Relaxed structures from a DFT study of one triplet O2 molecule in amorphous TiSi2O6

They can include metastable forms, forms that only their symmetry keeps from distorting, and reference structures, such as a clean host or a free molecule. Many lattices were held, and may come from another functional. Learned potentials proposed many of the starting structures, and made any amorphous part.

A cell of the film with one added O2 (74 O, 24 Si and 12 Ti atoms, net moment 2 μB), relaxed in r2SCAN+rVV10:
110
Lattice="11.8276 0.0643 -0.23 0.0642 11.7037 0.0183 -0.2289 0.0183 12.0015" pbc="T T T"
O 6.482 2.833 -0.095
Ti 2.217 4.843 0.023
Ti 5.19 7.757 0.009
O 10.597 4.471 0.231
Si 2.869 9.67 0.18
O 2.54 11.24 0.34
O 6.602 0.238 0.452
O 6.896 8.088 0.53
Ti 5.353 4.015 0.674
O 9.166 0.414 0.948
O 4.039 6.91 1.194
O 6.336 5.38 1.404
O 2.326 1.887 1.519
O 2.581 8.978 1.649
Si 2.028 0.31 1.676
Si 7.775 11.746 1.656
O 2.227 4.492 1.806
O 0.427 0.109 1.87
Ti 10.715 1.079 1.899
Ti 10.339 4.484 2.032
O 4.541 3.2 2.055
Ti 6.95 8.641 2.223
O 7.799 10.245 2.245
Si 3.704 8.025 2.34
O 10.845 2.807 2.382
Si 2.938 3.135 2.354
O 8.611 4.726 2.512
O 5.155 8.804 2.512
O 7.387 1.076 2.842
Si 7.251 5.576 2.75
O 2.961 11.453 2.934
O 11.368 5.609 3.015
O 7.614 7.147 3.002
O 10.104 0.456 3.501
O 3.304 7.515 3.815
O 2.709 2.947 3.927
O 5.267 0.077 4.009
O 6.407 5.086 4.041
Si 6.539 1.063 4.22
Si 3.795 11.344 4.309
O 0.669 1.379 4.546
O 10.762 8.101 4.52
O 6.151 2.57 4.598
Ti 11.068 6.3 4.66
O 0.4 10.373 4.808
Ti 11.225 0.293 4.892
O 3.661 9.869 4.936
Si 2.104 1.939 5.026
Si 3.794 8.275 5.179
O 3.115 0.712 5.334
Si 6.254 4.035 5.252
O 9.609 5.449 5.28
Si 11.329 9.343 5.378
O 7.403 0.52 5.482
O 5.355 7.96 5.527
O 10.184 10.382 5.941
O 4.874 4.235 6.09
O 0.524 6.047 6.164
O 7.5 4.234 6.289
O 1.879 2.734 6.378
O 2.911 7.733 6.412
O 6.302 10.158 6.54
Si 9.003 4.763 6.623
O 10.925 0.993 6.694
Si 6.161 8.589 6.786
O 0.345 8.682 6.856
Si 6.971 11.573 6.902
O 7.603 7.867 6.966
O 9.932 3.52 7.07
Ti 1.362 7.279 7.222
O 5.77 0.762 7.604
Ti 10.087 11.327 7.614
Si 4.575 4.357 7.682
O 9.065 5.885 7.807
O 8.284 11.367 7.819
Si 2.248 2.754 7.935
O 3.006 4.193 8.099
O 5.007 5.817 8.098
O 5.338 8.353 8.175
Ti 10.87 2.521 8.259
Si 8.28 7.203 8.302
O 3.33 1.605 8.362
O 5.401 3.202 8.477
O 10.971 10.095 8.59
Si 4.933 1.65 8.657
O 0.844 2.601 8.696
Si 5.528 6.989 9.032
O 1.316 7.223 9.05
O 9.143 8.315 9.066
O 10.22 0.935 9.152
O 7.103 6.761 9.327
O 10.446 3.498 9.738
O 6.303 10.456 9.707
Si 10.252 9.251 9.781
O 5.223 1.168 10.175
O 6.89 9.595 10.349
O 4.732 6.992 10.419
O 7.858 1.221 10.537
O 11.246 8.211 10.507
Si 0.969 7.699 10.564
O 9.684 10.437 10.768
Ti 9.498 0.577 10.851
O 1.797 9.027 10.986
Si 11.044 3.388 11.239
Si 6.401 1.373 11.263
O 0.819 3.613 11.433
O 3.721 4.442 11.594
O 1.32 6.48 11.567
O 10.663 1.846 11.757
O 4.205 9.401 11.827

A cell of the film with one added O2 (74 O, 24 Si and 12 Ti atoms, net moment 2 μB), relaxed in r2SCAN+rVV10:
110
Lattice="11.8276 0.0643 -0.23 0.0642 11.7037 0.0183 -0.2289 0.0183 12.0015" pbc="T T T"
Ti 2.157 4.906 -0.025
Si 2.762 9.748 0.113
O 10.575 4.506 0.206
O 2.443 11.317 0.288
O 6.559 0.222 0.356
O 6.79 8.212 0.365
Ti 5.279 4.012 0.608
O 9.113 0.436 0.891
O 9.717 8.484 1.019
O 3.999 6.992 1.118
O 6.287 5.35 1.346
O 10.495 7.572 1.265
O 2.2 1.946 1.499
Si 7.648 0.075 1.564
Si 1.94 0.36 1.642
O 2.508 9.04 1.581
O 0.347 0.123 1.849
O 2.167 4.554 1.758
Ti 10.64 1.104 1.864
O 4.453 3.213 1.992
Ti 10.301 4.526 2.009
Ti 6.874 8.703 2.088
O 7.726 10.298 2.214
O 10.739 2.834 2.347
Si 2.853 3.187 2.312
Si 3.653 8.106 2.264
O 5.091 8.907 2.42
O 8.58 4.815 2.482
O 7.312 1.139 2.737
Si 7.185 5.614 2.688
O 7.499 7.203 2.88
O 2.905 11.502 2.876
O 11.366 5.564 3.055
O 10.029 0.48 3.463
O 3.26 7.585 3.737
O 5.208 0.148 3.949
O 2.633 3.015 3.889
O 6.366 5.141 4.003
Si 6.497 1.114 4.136
Si 3.743 11.401 4.25
O 0.601 1.423 4.489
O 6.141 2.622 4.533
O 10.74 8.123 4.466
Ti 11.034 6.319 4.659
Ti 11.167 0.329 4.843
O 0.348 10.412 4.76
O 3.628 9.926 4.883
Si 2.033 1.989 4.976
Si 3.747 8.328 5.111
Si 6.217 4.079 5.207
O 3.049 0.764 5.272
O 9.559 5.512 5.292
Si 11.28 9.376 5.327
O 7.382 0.541 5.372
O 5.299 7.983 5.462
O 10.126 10.409 5.887
O 4.831 4.244 6.044
O 0.484 6.074 6.167
O 1.804 2.767 6.338
O 7.45 4.276 6.259
O 2.858 7.786 6.34
O 6.312 10.162 6.43
O 10.871 1.024 6.642
Si 8.948 4.801 6.618
Si 6.124 8.605 6.711
O 0.293 8.725 6.811
Si 6.934 11.598 6.787
O 7.539 7.838 6.912
O 9.879 3.551 7.045
Ti 1.325 7.334 7.182
O 5.693 0.779 7.436
Si 4.538 4.365 7.637
Ti 10.022 11.363 7.556
O 8.994 5.898 7.828
O 8.217 11.432 7.755
Si 2.2 2.769 7.889
O 4.963 5.837 8.032
O 2.97 4.201 8.06
O 5.298 8.41 8.109
Ti 10.827 2.55 8.226
O 3.281 1.607 8.291
Si 8.193 7.222 8.283
O 5.354 3.193 8.427
Si 4.891 1.63 8.548
O 10.882 10.114 8.531
O 0.804 2.616 8.665
Si 5.442 7.034 8.962
O 1.285 7.28 9.008
O 9.011 8.376 9.036
O 10.182 0.958 9.104
O 7.006 6.802 9.309
O 10.405 3.525 9.706
Si 10.158 9.282 9.725
O 5.234 1.046 10.02
O 4.59 7.058 10.314
O 11.146 8.21 10.416
O 7.831 1.269 10.484
Si 0.886 7.749 10.511
O 9.62 10.472 10.722
Ti 9.46 0.612 10.804
O 1.653 9.11 10.944
Si 6.344 1.345 11.157
Si 11.008 3.421 11.207
O 0.781 3.659 11.384
O 3.659 4.504 11.544
O 1.252 6.544 11.526
O 10.627 1.877 11.721
O 4.086 9.489 11.714
O 6.104 2.817 11.783
Ti 4.852 7.871 11.886

A cell of the film with one added O2 (74 O, 24 Si and 12 Ti atoms, net moment 2 μB), relaxed in r2SCAN+rVV10:
110
Lattice="11.4199 -0.3749 0.1033 -0.3568 11.3142 0.1828 0.1033 0.1897 11.7594" pbc="T T T"
O 1.387 9.587 0.266
O 0.353 4.213 0.449
O 3.023 7.478 0.435
O 7.385 3.629 0.608
O 4.375 0.847 0.787
O 10.21 7.29 0.787
Si 2.789 9.024 0.825
O 9.403 9.761 0.75
O 6.23 10.885 0.816
O 8.94 1.282 1.029
Si 3.519 2.175 1
O 4.413 3.369 1.655
O 5.138 5.988 1.707
O 7.815 6.725 1.81
O 2.292 1.791 1.988
Si 0.602 4.695 1.975
Ti 9.135 10.982 1.998
O 2.144 5.246 2.101
Ti 7.458 2.82 2.186
Ti 9.646 6.693 2.431
O 2.8 9.187 2.425
Si 6.261 11.081 2.442
O 10.866 5.342 2.534
O 6.534 1.34 2.631
Ti 3.763 4.697 2.753
O 10.861 -0.02 2.933
O 0.519 3.399 2.966
Ti 6.648 6.213 3.015
O 7.704 10.523 2.957
O 5.084 10.266 3.117
O 8.981 2.987 3.205
Si 1.816 2.513 3.369
O 6.795 4.178 3.368
O 10.187 8.007 3.565
Si 3.629 9.83 3.653
O 3.014 3.456 3.902
O 8.547 5.891 4.032
O 6.355 7.679 4.063
O 4.654 5.539 4.176
O 2.813 11.058 4.266
Ti 8.375 4.164 4.418
Ti 11.385 -0.046 4.632
O 1.417 1.479 4.575
O 3.975 8.695 4.767
Si 10.662 8.13 5.108
O -0.051 9.964 5.19
O 10.804 4.281 5.256
Si 5.434 8.179 5.308
O 0.376 7.405 5.375
O -0.013 3.754 5.72
Si 4.206 5.683 5.739
O 10.16 0.531 5.816
Ti 3.189 0.591 5.756
O 2.614 5.996 5.784
O 4.912 0.166 6.06
O 8.225 3.556 6.126
O 9.368 8.075 6.111
O 6.144 9.354 6.184
O 5.09 6.929 6.291
Si 1.471 6.904 6.468
O 3.067 2.239 6.586
O 4.606 4.386 6.589
O 2.067 10.77 7.103
O 2.146 8.138 7.24
Si 5.368 10.409 7.163
Si 9.989 0.418 7.428
Si 4.078 3.129 7.455
O 0.69 5.957 7.517
Si 8.683 3.281 7.642
O 8.989 1.665 7.843
O 5.329 2.193 7.897
Ti 9.004 8.369 7.859
O 9.86 4.319 8.039
Si 2.621 9.495 7.955
O 4.241 9.596 8.029
O 9.223 10.217 8.037
O 6.439 11.205 8.087
O 11.397 0.812 8.158
Si 10.788 5.568 8.537
O 10.082 7.029 8.506
O 7.405 7.782 8.518
O 7.464 3.43 8.678
O 3.408 3.709 8.823
Ti 6.537 1.389 8.927
O 1.991 9.507 9.44
Si 0.218 1.468 9.631
O 0.586 3.016 9.942
O 5.421 0.562 10.102
O 11.246 5.223 10.056
Si 7.312 7.323 10.098
O 1.308 0.429 10.193
Si 3.943 3.895 10.331
O 7.607 5.726 10.263
O 5.542 3.563 10.428
O 10.221 0.8 10.512
O 7.699 1.8 10.508
Ti 7.287 3.964 10.533
O 10.924 9.108 10.477
Si 0.986 10.124 10.531
O 3.833 5.423 10.844
O 5.875 7.577 10.814
O 8.475 8.242 10.761
Si 11.248 3.834 10.858
O 9.674 3.332 10.959
Si 9.143 1.787 11.19
O 3.121 2.901 11.312
Si 9.805 8.651 11.572
Ti 4.6 6.73 11.812
O 4.104 9.952 11.813
Si 4.929 11.325 11.781

A cell of the film with one added O2 (74 O, 24 Si and 12 Ti atoms, net moment 2 μB), relaxed in r2SCAN+rVV10:
110
Lattice="11.4199 -0.3749 0.1033 -0.3568 11.3142 0.1828 0.1033 0.1897 11.7594" pbc="T T T"
O 1.336 9.536 0.27
O 3.022 7.471 0.432
O 0.346 4.162 0.53
O 7.401 3.678 0.553
O 4.295 0.808 0.8
O 10.193 7.298 0.793
Si 2.768 9.019 0.799
O 9.403 9.778 0.761
O 6.163 10.842 0.765
O 8.931 1.307 1.017
Si 3.488 2.175 0.996
O 4.407 3.361 1.627
O 5.129 5.988 1.681
O 7.798 6.748 1.799
O 2.243 1.857 1.99
Si 0.597 4.701 2.04
Ti 9.138 11.013 1.995
Ti 7.441 2.854 2.115
O 2.148 5.243 2.126
Ti 9.629 6.697 2.434
O 2.829 9.214 2.393
Si 6.235 11.093 2.378
O 6.501 1.369 2.475
O 10.866 5.368 2.557
Ti 3.777 4.69 2.741
O 10.853 -0.011 2.949
O 7.681 10.559 2.909
Ti 6.625 6.229 2.993
O 0.517 3.458 3.099
O 5.088 10.314 3.142
O 8.949 3.024 3.176
O 6.737 4.185 3.315
Si 1.82 2.543 3.415
O 10.156 7.999 3.582
Si 3.633 9.839 3.646
O 3.061 3.449 3.912
O 8.517 5.87 4.007
O 6.36 7.69 4.06
O 4.662 5.562 4.151
O 2.797 11.044 4.279
Ti 8.296 4.157 4.394
Ti 11.425 -0.077 4.632
O 1.435 1.479 4.598
O 3.978 8.688 4.742
Si 10.67 8.102 5.115
O 7.42 0.861 5.206
O 6.743 1.881 5.174
O -0.009 9.922 5.169
Si 5.429 8.174 5.304
O 0.35 7.338 5.37
Si 4.209 5.676 5.714
O 10.225 0.488 5.836
Ti 3.162 0.561 5.781
O 2.619 5.976 5.76
O 4.863 0.105 6.118
O 8.507 3.674 6.134
O 9.397 8.073 6.147
O 6.12 9.334 6.212
O 5.084 6.92 6.281
O 4.626 4.37 6.545
Si 1.469 6.868 6.453
O 3.089 2.218 6.585
O 2.029 10.755 7.138
O 2.131 8.128 7.196
Si 5.339 10.359 7.213
Si 10.031 0.401 7.446
Si 4.107 3.121 7.429
O 0.741 5.929 7.542
Si 8.798 3.278 7.658
O 8.999 1.637 7.82
O 5.379 2.204 7.854
Ti 9.063 8.351 7.899
Si 2.586 9.462 7.962
O 4.207 9.549 8.074
O 9.269 10.204 8.067
O 6.409 11.162 8.136
O 11.422 0.834 8.184
O 9.993 4.231 8.17
O 10.114 6.975 8.541
O 7.434 7.806 8.513
O 7.521 3.45 8.627
Si 10.869 5.537 8.599
O 3.435 3.7 8.796
Ti 6.548 1.388 8.919
O 1.936 9.442 9.438
Si 0.244 1.466 9.66
O 0.632 3 10.005
O -0.068 5.6 10.019
O 5.382 0.64 10.101
Si 7.302 7.343 10.087
O 1.315 0.398 10.207
O 7.611 5.749 10.232
Si 3.956 3.887 10.308
O 5.564 3.584 10.38
O 10.236 0.805 10.523
O 7.721 1.819 10.48
Ti 7.306 3.987 10.473
O 10.88 9.108 10.47
Si 0.955 10.091 10.533
O 3.822 5.411 10.827
O 5.853 7.578 10.782
O 8.442 8.263 10.785
Si 11.292 3.825 10.91
O 9.708 3.346 10.962
Si 9.158 1.808 11.179
O 3.14 2.885 11.284
Si 5.218 0.019 11.566
Si 9.779 8.662 11.586
O 4.027 9.964 11.716
Ti 4.589 6.722 11.787

A cell of the film with one added O2 (74 O, 24 Si and 12 Ti atoms, net moment 2 μB), relaxed in r2SCAN+rVV10:
110
Lattice="11.4199 -0.3749 0.1033 -0.3568 11.3142 0.1828 0.1033 0.1897 11.7594" pbc="T T T"
O 0.283 4.037 0.497
O 6.257 10.822 0.53
O 4.381 0.777 0.685
O 7.298 3.606 0.656
O 3.143 7.569 0.651
Si 2.824 9.149 0.725
O 9.717 9.729 0.717
O 10.207 7.184 0.776
O 9.155 1.119 0.923
Si 3.606 2.136 0.981
O 4.631 3.192 1.737
O 5.133 5.863 1.69
O 7.773 6.789 1.774
O 2.324 1.824 1.921
Si 0.558 4.545 2.008
O 2.148 5.03 2.042
Ti 9.329 10.924 1.957
Ti 6.74 2.93 2.178
Si 6.381 10.955 2.157
O 2.803 9.654 2.252
O 6.504 1.175 2.408
Ti 9.595 6.574 2.403
O 10.814 5.196 2.544
O 1.114 7.684 2.586
O 7.8 10.401 2.705
Ti 3.771 4.646 2.784
O 5.263 10.048 2.828
O 10.968 -0.086 3.016
Ti 6.617 6.269 2.99
O 8.397 2.928 3.139
O 0.519 3.3 3.069
Si 1.857 2.426 3.364
O 6.332 4.277 3.542
O 1.894 7.368 3.474
Si 3.787 10.063 3.468
O 10.036 7.853 3.613
O 3.644 0.142 3.883
O 3.082 3.353 3.895
O 8.394 5.743 3.895
O 4.302 5.742 4.135
O 6.28 7.678 4.07
Ti 8 4.067 4.399
Ti 0.041 0.205 4.599
O 1.517 1.357 4.558
O 3.953 8.935 4.641
Si 10.492 8.01 5.162
Si 5.331 8.282 5.247
O -0.105 9.788 5.192
O 0.084 7.208 5.542
Ti 3.345 0.735 5.646
Si 4.03 5.787 5.739
O 10.17 0.457 5.784
O 2.431 5.923 5.886
O 5.024 0.28 6.096
O 8.309 3.573 6.126
O 9.181 8.065 6.139
O 6.127 9.386 6.143
O 4.857 7.085 6.241
O 4.617 4.516 6.529
Si 1.337 6.902 6.538
O 3.183 2.313 6.568
O 2.107 10.843 6.84
O 2.073 8.247 7.005
Si 5.393 10.44 7.153
Si 9.992 0.392 7.396
Si 4.186 3.229 7.42
Si 8.782 3.283 7.627
Si 2.582 9.574 7.749
O 8.978 1.639 7.797
O 5.505 2.358 7.792
O 0.769 6.095 7.804
Ti 8.938 8.36 7.904
O 4.196 9.635 7.929
O 10.019 4.256 8
O 9.235 10.202 8.045
O 11.427 0.823 8.062
O 6.469 11.177 8.118
O 9.964 6.965 8.522
Si 10.772 5.563 8.635
O 7.347 7.817 8.606
O 7.612 3.482 8.714
O 3.502 3.746 8.807
Ti 6.612 1.439 8.855
O 1.911 9.589 9.211
Si 0.179 1.454 9.55
O 0.536 2.989 9.938
O 5.349 0.723 9.956
O 1.22 0.392 10.159
O 11.13 5.204 10.18
Si 7.335 7.345 10.183
O 10.126 0.764 10.287
Si 4 3.986 10.319
O 7.711 5.763 10.343
O 5.61 3.746 10.406
O 10.936 8.956 10.366
Si 0.95 10.082 10.392
O 7.645 1.783 10.523
Ti 7.378 3.998 10.558
O 3.767 5.504 10.828
O 8.473 8.298 10.834
Si 11.181 3.77 10.896
O 5.899 7.559 10.905
O 9.601 3.278 10.951
Si 9.123 1.699 11.13
O 3.236 2.983 11.338
Si 5.281 0.025 11.396
O 4.061 9.987 11.525
Si 9.885 8.582 11.558
Ti 4.596 6.734 11.857
O 1.493 9.679 11.852

A cell of the film with one added O2 (74 O, 24 Si and 12 Ti atoms, net moment 2 μB), relaxed in r2SCAN+rVV10:
110
Lattice="11.4199 -0.3749 0.1033 -0.3568 11.3142 0.1828 0.1033 0.1897 11.7594" pbc="T T T"
Ti 4.539 6.527 0.197
O 1.361 9.483 0.27
O 7.33 3.642 0.645
O 0.293 4.234 0.558
O 3.044 7.442 0.567
O 10.167 7.293 0.833
O 9.372 9.765 0.818
Si 2.766 8.996 0.884
O 6.17 10.911 0.872
O 4.268 0.776 0.95
O 8.898 1.283 1.1
Si 3.465 2.148 1.128
O 4.385 3.33 1.773
O 5.139 5.974 1.847
O 7.763 6.738 1.889
O 2.189 1.858 2.085
Si 0.563 4.733 2.083
Ti 9.112 10.985 2.074
Ti 7.408 2.839 2.225
O 2.126 5.233 2.195
Ti 9.59 6.718 2.476
O 2.746 9.244 2.474
Si 6.225 11.096 2.498
O 10.844 5.404 2.627
O 6.51 1.353 2.694
Ti 3.747 4.687 2.854
O 10.825 -0.013 3.028
O 7.667 10.528 3.006
O 0.454 3.48 3.131
Ti 6.626 6.239 3.139
O 8.951 3.04 3.212
O 5.052 10.283 3.179
O 6.74 4.17 3.445
Si 1.747 2.572 3.485
O 10.059 8.061 3.602
Si 3.577 9.892 3.701
O 2.988 3.463 4.013
O 8.494 5.895 4.113
O 6.31 7.731 4.135
O 4.637 5.549 4.278
O 2.78 11.139 4.301
Ti 8.32 4.159 4.458
Ti 11.4 -0.086 4.711
O 1.37 1.523 4.68
O 3.916 8.757 4.819
Si 10.57 8.117 5.139
O -0.055 9.903 5.222
O 0.219 7.311 5.353
Si 5.38 8.259 5.364
Ti 3.15 0.725 5.783
Si 4.158 5.763 5.824
O 2.571 6.095 5.807
O 10.192 0.459 5.914
O 4.868 0.278 6.099
O 8.32 3.519 6.156
O 9.3 8.101 6.172
O 6.084 9.447 6.228
Si 1.366 6.948 6.45
O 5.043 7.015 6.354
O 3.004 2.341 6.677
O 4.529 4.498 6.731
O 1.928 8.299 7.121
O 1.98 10.913 7.095
Si 5.284 10.49 7.2
Si 10.01 0.38 7.527
Si 4.015 3.213 7.561
O 0.675 5.995 7.556
Si 8.727 3.239 7.686
O 9.025 1.636 7.904
Ti 8.968 8.354 7.933
Si 2.491 9.59 7.896
O 6.676 -0.057 8.008
O 5.268 2.262 7.958
O 4.113 9.651 7.983
O 9.908 4.27 8.084
O 9.204 10.193 8.14
O 11.41 0.767 8.278
Si 10.783 5.549 8.587
O 10.031 6.99 8.556
O 7.356 7.783 8.579
O 7.491 3.421 8.704
O 3.514 6.822 8.885
Ti 6.427 1.444 9.034
O 3.375 3.757 8.963
O 1.891 9.574 9.393
O 2.467 6.792 9.523
Si 0.208 1.462 9.746
O 0.569 3.01 10.063
O 11.234 5.209 10.113
O 5.306 0.63 10.217
Si 7.282 7.324 10.157
O 1.289 0.431 10.343
O 7.572 5.722 10.306
O 5.569 3.45 10.428
Si 3.977 3.828 10.456
O 10.875 9.123 10.523
O 10.201 0.795 10.604
O 7.681 1.788 10.558
Ti 7.301 3.954 10.561
Si 0.947 10.118 10.57
O 8.448 8.245 10.809
O 5.867 7.576 10.91
O 9.639 3.333 11.028
Si 11.219 3.839 10.951
O 3.963 5.303 11.109
Si 9.113 1.78 11.26
O 3.13 2.832 11.405
Si 9.769 8.665 11.626
O 4.065 9.932 11.851
Si 4.846 11.332 11.874

A cell of the film with one added O2 (74 O, 24 Si and 12 Ti atoms, net moment 2 μB), relaxed in r2SCAN+rVV10:
110
Lattice="11.795 0.0352 -0.0403 0.0325 11.7829 0.3446 -0.0397 0.3433 11.582" pbc="T T T"
O 5.929 0.813 0.171
Si 5.581 5.558 0.365
Si 4.372 0.479 0.528
O 3.565 1.86 0.472
O 8.697 8.511 0.722
Si 7.377 0.37 0.771
O 10.92 1.567 0.82
Si 9.536 2.37 0.839
Si 0.115 0.232 0.944
O 4.604 4.485 1.05
O 1.708 4.182 1.064
O 3.002 7.275 1.148
O 0.424 7.855 1.078
O 8.264 1.573 1.461
Ti 3.296 3.316 1.502
O 9.624 3.852 1.45
O 6.107 6.57 1.529
O 1.387 0.536 1.913
O 11.063 10.852 1.914
O 10.825 6.061 2.24
O 7.062 11.093 2.294
O 4.468 11.632 2.402
Si 11.729 7.368 2.505
Si 9.687 4.988 2.609
O 8.272 5.727 2.734
O 2.683 9.57 2.756
Ti 2.855 7.818 2.893
Si 6.766 6.243 2.975
O 3.413 2.722 3.152
O 10.874 8.548 3.203
Si 5.786 11.257 3.313
O 1.283 7.056 3.406
Si 11.066 10.148 3.384
Ti 2.178 11.194 3.49
O 5.863 5.12 3.71
O 6.821 7.563 3.929
O 6.015 0.689 4.001
O 10.064 4.259 4
O 4.23 7.558 4.036
O 5.548 9.882 4.084
O 0.635 10.53 4.202
O 9.819 10.651 4.253
O 3.071 0.258 4.401
O 7.123 3.036 4.552
Si 5.539 8.342 4.561
O 8.504 0.842 4.924
Ti 3.339 2.033 4.907
Si 7.036 1.482 5.002
Si 5.967 4.115 4.971
O 1.664 2.582 5.275
O 4.634 3.329 5.388
Si 10.373 4.827 5.472
O 11.252 6.228 5.46
Si 9.349 11.289 5.643
O 9.081 5.494 6.223
O 5.551 8.312 6.176
O 6.429 4.97 6.284
O 11.074 3.692 6.362
O 8.384 10.203 6.361
O 6.478 1.418 6.504
O 10.587 11.682 6.601
O 3.699 1.295 6.782
Ti 0.871 2.91 6.833
Ti 10.356 7.09 6.802
O 4.315 10.447 7.143
O 8.455 7.686 7.234
O 11.026 8.715 7.271
Ti 7.519 5.849 7.384
Si 5.207 9.163 7.521
Si 11.038 0.345 7.735
O 0.438 1.377 7.701
O 2.007 3.965 7.75
Si 8.15 9.267 7.661
Ti 5.501 1.927 7.968
Si 3.799 11.72 8.009
O 6.651 9.524 8.173
O 10.867 6.189 8.264
O 9.768 1.005 8.515
O 3.741 5.824 8.479
O 6.308 6.582 8.533
O 4.489 3.314 8.618
O 4.383 8.315 8.625
O 4.967 0.378 8.704
Si 3.234 4.312 8.743
O 8.182 4.724 8.676
Si 10.8 9.358 8.771
O 9.188 9.662 8.842
O 11.558 10.79 8.89
O 2.496 11.365 8.891
O 7.049 2.1 9.048
Si 4.821 6.834 9.117
Ti 8.525 1.486 9.703
O 11.247 8.316 9.904
Ti 11.093 6.456 10.018
O 2.617 4.285 10.254
Ti 8.351 4.815 10.434
O 11.73 4.737 10.507
Ti 2.091 11.042 10.626
O 9.428 6.214 10.71
O 4.846 6.719 10.733
O 9.067 3.008 10.825
O 1.992 9.252 10.84
O 1.381 6.612 10.851
Si 1.424 4.941 11.112
O 6.829 5.097 11.316
O 0.69 11.945 11.414
O 8.27 12.076 11.403
O 7.747 8.918 11.487
O 3.578 11.535 11.528
Si 1.713 7.962 11.751

A cell of the film with one added O2 (74 O, 24 Si and 12 Ti atoms, net moment 2 μB), relaxed in r2SCAN+rVV10:
110
Lattice="11.795 0.0352 -0.0403 0.0325 11.7829 0.3446 -0.0397 0.3433 11.582" pbc="T T T"
O 5.937 0.817 0.178
Si 5.586 5.547 0.368
Si 4.38 0.479 0.533
O 3.57 1.858 0.475
Si 7.384 0.377 0.778
O 10.93 1.569 0.822
Si 9.547 2.373 0.84
Si 0.126 0.234 0.946
O 1.71 4.178 1.064
O 4.607 4.479 1.057
O 3.011 7.272 1.146
O 0.434 7.852 1.081
O 8.273 1.581 1.464
Ti 3.297 3.312 1.507
O 9.638 3.855 1.45
O 6.116 6.562 1.528
O 1.397 0.538 1.915
O 11.075 10.852 1.915
O 10.834 6.062 2.249
O 7.075 11.107 2.309
O 4.477 11.633 2.408
Si 11.739 7.368 2.509
Si 9.696 4.986 2.613
O 8.281 5.723 2.74
O 2.695 9.572 2.75
Ti 2.864 7.819 2.888
Si 6.774 6.239 2.977
O 3.414 2.718 3.156
O 10.883 8.549 3.204
Si 5.794 11.261 3.321
O 1.294 7.057 3.41
Si 11.079 10.149 3.385
Ti 2.19 11.193 3.489
O 5.869 5.119 3.714
O 6.829 7.562 3.927
O 6.015 0.691 4.015
O 10.072 4.251 4.002
O 4.239 7.557 4.029
O 5.558 9.882 4.088
O 0.649 10.527 4.203
O 9.833 10.657 4.252
O 3.081 0.254 4.404
O 7.13 3.037 4.558
Si 5.546 8.341 4.559
O 8.511 0.841 4.923
Ti 3.347 2.029 4.911
Si 7.043 1.483 5.009
Si 5.972 4.114 4.974
O 1.671 2.573 5.282
O 4.639 3.327 5.389
Si 10.378 4.819 5.475
O 11.257 6.22 5.46
Si 9.36 11.291 5.642
O 9.086 5.487 6.223
O 5.551 8.303 6.174
O 6.43 4.971 6.288
O 11.078 3.685 6.366
O 8.398 10.201 6.357
O 6.492 1.421 6.514
O 10.596 11.686 6.601
O 3.713 1.289 6.785
Ti 0.877 2.906 6.839
Ti 10.361 7.085 6.8
O 4.314 10.438 7.143
O 8.461 7.683 7.227
O 11.031 8.711 7.269
Ti 7.526 5.845 7.385
Si 5.212 9.156 7.519
Si 11.044 0.343 7.739
O 0.445 1.375 7.71
Si 8.159 9.264 7.654
O 2.013 3.963 7.752
Ti 5.508 1.919 7.976
Si 3.807 11.713 8.011
O 6.658 9.526 8.158
O 10.869 6.184 8.263
O 9.772 1.001 8.517
O 3.754 5.818 8.476
O 6.321 6.58 8.54
O 4.492 3.305 8.624
O 4.397 8.31 8.631
O 4.979 0.365 8.706
Si 3.241 4.308 8.745
O 8.188 4.717 8.675
Si 10.805 9.354 8.77
O 9.192 9.655 8.841
O 11.562 10.786 8.89
O 2.503 11.364 8.895
O 7.054 2.098 9.059
Si 4.832 6.827 9.119
Ti 8.533 1.487 9.708
O 11.257 8.311 9.901
Ti 11.096 6.452 10.016
O 2.623 4.285 10.255
Ti 8.355 4.812 10.433
O 11.735 4.734 10.504
Ti 2.1 11.041 10.629
O 9.43 6.213 10.708
O 4.851 6.706 10.735
O 9.079 3.01 10.825
O 2 9.25 10.841
O 1.386 6.609 10.852
Si 1.428 4.938 11.112
O 7.16 8.991 11.18
O 6.832 5.084 11.319
O 6.148 9.663 11.339
O 0.699 11.946 11.415
O 8.278 12.08 11.411
O 3.585 11.535 11.533
Si 1.72 7.959 11.751
